{"formula": "monoclinic TeOF2", "sg": "P2_1, No. 4", "xc": "r2SCAN", "formation enthalpy [eV per atom]": -1.8}
{"formula": "FeB4O7", "sg": "P21/m", "xc": "r²SCAN+U", "volume per atom [Å3/atom]": 8}
{"formula": "orthorhombic In2TiO5", "sg": "Pnma, No. 62", "xc": "r2SCAN", "formation enthalpy [eV per atom]": -2.4}
{"formula": "C14 Laves phase NbCo2(10-11) surface", "case": "terminated by NbCo over Co", "xc": "r2SCAN", "work function Φ [eV]": 4.2}
{"formula": "ε-Fe2N(0001) surface", "case": "terminated by half a layer of N over 3 Fe", "xc": "r2SCAN", "isotropic surface stress f (tensile positive) [N/m]": 2.0}
{"formula": "triclinic SrSb2F12", "sg": "P-1, No. 2", "case": "hydrogen interstitial", "xc": "r²SCAN+rVV10 with HSE06 band edges", "remark": "further charges may be stable", "(+1/−1) defect level above the top of the valence band [eV]": 5.15, "(+1/−1) defect level below the bottom of the conduction band [eV]": 2.09}
{"formula": "tetragonal AgCuHgSiSe4", "sg": "I-4, No. 82", "case": "antisite mercury on the silver sublattice", "xc": "HSE06", "remark": "further charges may be stable", "(+1/0) defect level above the top of the valence band [eV]": 0.85, "(+1/0) defect level below the bottom of the conduction band [eV]": 0.00}
{"formula": "monoclinic HfO2", "case": "oxygen monovacancy, Wyckoff 4e, x = 0.43, y = 0.17, z = 0.66", "xc": "HSE06", "remark": "further charges may be stable", "(−1/−2) defect level above the top of the valence band [eV]": 5.63, "(−1/−2) defect level below the bottom of the conduction band [eV]": 0.09}
{"formula": "orthorhombic Y3Pt(100) surface", "sg": "Pnma, No. 62", "case": "terminated by Y over Pt", "xc": "r2SCAN", "work function Φ [eV]": 3.2}
{"formula": "orthorhombic NdPdSn(100) surface", "sg": "Pnma, No. 62", "case": "terminated by Nd over PdSn", "xc": "r2SCAN", "γ_surf [J m⁻²]": 1.2}
{"formula": "BaNiF4", "sg": "Cmc21", "case": "(110) surface, ending in F over Ba", "xc": "r²SCAN+U", "offset of the empty surface band minimum below the bulk CBM [eV]": 0.69, "isotropic surface stress f (tensile positive) [N/m]": 0.4}
{"formula": "monoclinic Ti3O5", "sg": "P2/c, No. 13", "xc": "r²SCAN+U", "net magnetization [μB/atom]": 0.0}
{"formula": "orthorhombic YAgS2(100) surface", "sg": "Pnma, No. 62", "case": "terminated by S over Y, from the bulk band edges", "xc": "r2SCAN", "VBM depth below vacuum [eV]": 6.2}
{"formula": "tetragonal Ru2Al3(101) surface", "sg": "I4/mmm, No. 139", "case": "terminated by Ru over Al", "xc": "r2SCAN", "Δz of surface Ru (positive away from the slab center) [angstrom]": -0.14}
{"formula": "tetragonal ordered Hf0.5Zr0.5O2(211) surface", "sg": "P4/nbm, No. 125", "case": "terminated by O (out of HfZrO2) over half a layer of O, half a layer of O, HfZrO (out of HfZrO2) and HfZrO2, from the bulk band edges", "xc": "r2SCAN", "VBM depth below vacuum [eV]": 8.3}
{"formula": "antifluorite Mg2C", "case": "magnesium self-interstitial", "xc": "HSE06", "remark": "further charges may be stable", "(+2/+1) defect level above the top of the valence band [eV]": 1.33, "(+2/+1) defect level below the bottom of the conduction band [eV]": 0.07, "(+1/0) defect level above the top of the valence band [eV]": 1.38, "(+1/0) defect level below the bottom of the conduction band [eV]": 0.02}